Formula & Space group & System & Functional & Remark & Result \\
\hline
stannite Cu2HgSiTe4 & I-42m & - & PBEsol & - & bulk modulus 57 GPa \\
calcium yttrium beryllium oxide CaY$_{2}$BeO$_{5}$ & No. 33 & (0 1 1) slab & r²SCAN & - & surface energy γ 1.5 J m⁻² \\
scandium aluminum oxide Sc$_{3}$Al$_{5}$O$_{12}$ & No. 230 & ion: H, by: interstitial, directions: 3 & a learned potential (on structures that it relaxed and DFT didn't) & - & 3D migration barrier of interstitial H (machine-learning potential) 0.702 eV \\
ZnSb2Te4 & R-3m & - & the single-layer tool (HSE06, on r²SCAN+rVV10's structure) & - & band gap E$_{g}$ of an isolated single layer at the HSE06 level 0.63 eV \\
strontium gold silicide Sr$_{2}$Au$_{3}$Si & No. 25 & element: Si, hole: whole & r²SCAN, with a whole hole & - & energy of the first inflection in the silicon K-edge XANES in the full core-hole (FCH) approximation 1838.5 eV; Si K-edge first-peak energy with a full core hole 1839.2 eV; σ$_{abs}$ at the first Si K-edge XAS peak (FCH) 0.09 Mb; Si K-edge XANES main peak position with a full core hole 1845.1 eV \\
scandium vanadium oxide ScV$_{3}$O$_{9}$ & No. 15 & - & r²SCAN+rVV10 & - & elastic shear modulus 22 GPa; elastic modulus (E) 54 GPa \\
CaZn$_{15}$Si$_{8}$O$_{32}$ & No. 1 & (1 2 1) slab & r²SCAN & - & surface energy γ 0.8 J m⁻² \\
tantalum vanadium carbide Ta$_{2}$V$_{2}$C$_{3}$ & No. 166 & face: (0 0 1) & r²SCAN & - & E$_{surf}$ of the energetically most favourable (001) termination 2.26 J m⁻²; work function Φ of the (001) surface (lowest-energy termination) 4.41 eV \\
PrBi$_{2}$O$_{4}$Br & No. 123 & - & HSE06 & 4f levels left out & calculated energy band gap 2.1 eV \\
zircon (ZrSiO$_{4}$) & - & $\mathrm{Mg_{i}}$ center & the study of a defect (r²SCAN, against HSE06's band edges) & - & energy of formation of the defect with the Fermi energy at the gap centre, in the growth limit that favours it 0.96 eV; midgap interstitial formation energy E$_{form}$ relative to the elemental phase -0.52 eV \\
D022 titanium trialuminide & - & $\mathrm{H_{i}}$ center & r²SCAN & - & interstitial hydrogen binding energy -0.24 eV; excess volume of the cell with one added H atom over the pristine cell 1.6 Å3; M$_{tot}$(host cell + one H atom) − M$_{tot}$(host cell) 0.00 μB \\
barium tungsten nitride Ba$_{2}$W$_{2}$N$_{5}$ & No. 14 & - & r²SCAN & - & total magnetic moment per atom 0.0 μB per atom \\
Ga$_{4}$SnSb$_{2}$Te & No. 82 & (1 0 2) slab & r²SCAN+rVV10 & - & surface energy γ 0.7 J m⁻² \\
strontium mercury hafnium oxide SrHgHf$_{7}$O$_{16}$ & No. 146 & - & PBE0 & - & total magnetic moment per atom 0.0 μB per atom \\
La4As3S & R-3m & - & r²SCAN+rVV10 & - & weighted surface energy γ̄ (Wulff shape) 0.78 J m⁻²; Wulff area fraction of the main facet family 100 %; Wulff shape flatness 1.009; elongation of the Wulff shape 1; sphericity Ψ of the equilibrium particle shape 0.81; 5 nm particle formation energy -1.807 eV atom⁻¹ \\
palladium (Pd) & - & - & PBEsol & - & total magnetic moment per atom 0.0 μB per atom \\
Cu2ZnGeTe2Se2 & C2 & - & HSE06 & - & calculated energy band gap 0.7 eV \\
In$_{4}$SbAs$_{3}$ & No. 215 & $\mathrm{H_{i}}$ center & a hydrogen-like model (on r²SCAN+rVV10's band mass) & a hydrogen-like estimate & ionization energy of the deepest defect level, measured from the nearer band edge 0.00 eV; E$_{C}$ − E$_{D}$ 0.00 eV \\
Hf6NiAl2 & P-62m & (11-20) surface & RPBE & - & DFT-RPBE CO adsorption energy -3.023 eV \\
CaGaH5 & P21 & - & r²SCAN & - & elastic shear modulus 11 GPa; elastic modulus (E) 26 GPa \\
cubic Pb$_{2}$MgTeO$_{6}$ & - & $\mathrm{v_{O}}^{×}$ center & HSE06 & - & net magnetic moment of the vacancy supercell relative to the pristine supercell 0.00 μB \\
intermetallic Zr$_{2}$VAl$_{3}$ & No. 166 & - & r²SCAN & - & average vacancy-set energy 2.70 eV \\
germanium (Ge) & - & $\mathrm{Na_{i}}$ center & the study of a defect (r²SCAN, against HSE06's band edges) & - & energy of formation of the defect with the Fermi energy at the gap centre, in the growth limit that favours it 1.48 eV; midgap interstitial formation energy E$_{form}$ relative to the elemental phase 1.06 eV \\
lanthanum scandium gallium oxide La$_{2}$ScGaO$_{6}$ & No. 14 & - & r²SCAN & - & average volume per atom 13 A^3/atom \\
AgIn$_{3}$Sb$_{2}$Te$_{2}$ & No. 115 & start: HSE06 & GW (G0W0 from HSE06) & - & calculated energy band gap 0.5 eV \\
rhombohedral BiAlO$_{3}$ & - & - & r²SCAN & - & average volume per atom 11 A^3/atom \\
intermetallic Fe$_{3}$Co & No. 123 & - & r²SCAN & - & E$_{form}$ of the lowest-energy stoichiometric antisite pair 0.00 eV \\
hafnium nitride Hf$_{3}$N$_{2}$ & No. 12 & - & r²SCAN & - & density ρ 13.49 g/cc; energy relative to the most stable decomposition products 81 meV atom⁻¹; cohesive energy 7.26 eV atom⁻¹; total density of states (TDOS) at E$_{F}$ 0.43 per eV per atom \\
silver thioarsenate (Ag$_{3}$AsS$_{4}$) & No. 31 & - & HSE06 & - & calculated direct band gap 1.75 eV; calculated E$_{g}$^SOC 1.71 eV \\
Sr3Ni4As4 & Immm & - & r²SCAN & - & calculated energy band gap 0.0 eV \\
bismuth magnesium oxide Bi$_{2}$MgO$_{5}$ & No. 61 & - & G0W0 with spin-orbit coupling & - & calculated energy band gap 2.0 eV \\
Ag2BeSnTe4 & I-4 & - & the study of doping limits (r²SCAN+rVV10, against HSE06's band edges) & - & p-type pinning level E$_{pin}$ − E$_{VBM}$ -0.12 eV; E$_{C}$ − E$_{F}$ at the n-type doping limit 0.373 eV \\